Calculated properties

4H-SiC (P63mc), Al on Si's site next to B on C's site, 4H polytype, charge +1, spin 1/2, on the hexagonal site of Si and the quasi-cubic site of C, about Cs symmetry, nucleus: Si with 3 C at 1.87 to 1.90 Å and 1 B at 1.93 Å, 1.93 Å from the atom with the most spin by DD-PBE0 on HSE06 geometries (remark: this charge is never the stable one; probably depends on the cell's size; the isotropic part lacks core polarization) → Si-29 contact hyperfine constant 10.3 MHz, ²⁹Si anisotropic HFCC A_aniso (A∥ = A_iso + 2A_aniso) 0.43 MHz
Si, substitutional Au neighboring the Fe interstitial, charge +1, spin 1, about Cs symmetry, nucleus: Si with 4 Si at 2.35 to 2.36 Å, 4.94 Å from the atom with the most spin by r2SCAN on HSE06 geometries (remark: may be spin-contaminated; the isotropic part lacks core polarization) → Si-29 contact hyperfine constant 9.55 MHz, ²⁹Si anisotropic HFCC A_aniso (A∥ = A_iso + 2A_aniso) 1.29 MHz